{"compound": "Zr2CuGe4", "space_group": "Cmcm", "system": "(061) surface", "method": "r2SCAN+rVV10", "E_surf [J m⁻²]": 1.62}
{"compound": "orthorhombic BaI2", "system": "(1 1 1) surface", "method": "r2SCAN+rVV10", "E_surf [J m⁻²]": 0.33}
{"compound": "LiAg3O4", "space_group": "P2/m", "system": "(1 0 0) surface", "method": "DFT (r2SCAN)", "E_surf [J m⁻²]": 0.33}
{"compound": "Y4Ga2O", "space_group": "P2_1/m", "system": "(0 1 0) surface", "method": "DFT (r2SCAN)", "E_surf [J m⁻²]": 1.15}
{"compound": "Fe13Pt3", "space_group": "Amm2", "system": "(001) surface", "method": "DFT (r2SCAN)", "E_surf [J m⁻²]": 2.21}
{"compound": "Ag2CdGeSe4", "space_group": "Pna2_1", "system": "(1 0 0) surface", "method": "DFT (r2SCAN)", "E_surf [J m⁻²]": 0.20}
{"compound": "Co2N", "space_group": "Pnnm", "system": "(2 1 1) surface", "method": "DFT (r2SCAN)", "E_surf [J m⁻²]": 1.35}
{"compound": "Mo4Ru", "space_group": "R-3m", "system": "(0001) surface", "method": "DFT (r2SCAN)", "E_surf [J m⁻²]": 2.95}
{"compound": "YRh2", "space_group": "Fd-3m", "system": "(111) surface", "method": "DFT (r2SCAN)", "E_surf [J m⁻²]": 1.95}
{"compound": "HfZr", "space_group": "P-6m2", "system": "(10-13) surface", "method": "DFT (r2SCAN)", "E_surf [J m⁻²]": 2.05}
{"compound": "skutterudite Ge3Ir2S3", "system": "(10-11) surface", "method": "r2SCAN+rVV10", "E_surf [J m⁻²]": 1.34}
{"compound": "Ti3V2Si3", "space_group": "P63/mcm", "system": "(11-22) surface", "method": "DFT (r2SCAN)", "E_surf [J m⁻²]": 2.38}
{"compound": "CaPbZr2O6", "space_group": "P1", "system": "(0 0 1) surface", "method": "DFT (r2SCAN)", "remark": "may be polar", "E_surf [J m⁻²]": 1.09}
{"compound": "Sc2MgZn3", "space_group": "P4/mmm", "system": "(1 0 2) surface", "method": "DFT (r2SCAN)", "E_surf [J m⁻²]": 1.35}
{"compound": "LiAgCl4", "space_group": "C2/c", "system": "(1 1 -2) surface", "method": "r2SCAN+rVV10", "E_surf [J m⁻²]": 0.26}
{"compound": "Ba8Bi4O3", "space_group": "C2", "system": "(1 0 -1) surface", "method": "r2SCAN+rVV10", "E_surf [J m⁻²]": 0.44}
{"compound": "Ta4CoC2", "space_group": "Cmcm", "system": "(1 3 0) surface, non-spin-polarized", "method": "DFT (r2SCAN)", "E_surf [J m⁻²]": 2.41}
{"compound": "SnTe5", "space_group": "P2/m", "system": "(0 0 1) surface", "method": "r2SCAN+rVV10", "E_surf [J m⁻²]": 0.25}
{"compound": "Hf3SnO8", "space_group": "P-1", "system": "(-1 1 2) surface", "method": "DFT (r2SCAN)", "E_surf [J m⁻²]": 1.27}
{"compound": "CaCu2SiTeSe3", "space_group": "Cm", "system": "(0 1 0) surface", "method": "DFT (r2SCAN)", "E_surf [J m⁻²]": 0.45}
{"compound": "Ag3InGa2Se6", "space_group": "I-4", "system": "(1 0 0) surface", "method": "r2SCAN+rVV10", "remark": "perhaps lowered by a distortion", "E_surf [J m⁻²]": 0.74}
{"compound": "CdTa2N3", "space_group": "P63/mcm", "system": "(0001) surface", "method": "DFT (r2SCAN)", "E_surf [J m⁻²]": 0.82}
{"compound": "ScInS3", "space_group": "Cmc2_1", "system": "(0 1 0) surface", "method": "r2SCAN+rVV10", "E_surf [J m⁻²]": 0.13}
{"compound": "Sc6Co5", "space_group": "Immm", "system": "(011) surface", "method": "DFT (r2SCAN)", "E_surf [J m⁻²]": 1.55}